According to MACE-MPA-0+D3(BJ) (machine-learned potential), Zr2Sn3S10 [P-3m1, trigonal] has a compression modulus of 48 GPa. According to r²SCAN, MoSe3 (molybdenum triselenide) [Imma, orthorhombic] has an electronic density of states near the Fermi level (within about 0.4 eV) of 0.654 states/eV per atom and a maximum phonon frequency at Γ (simulation cell) of 273.9 1/cm.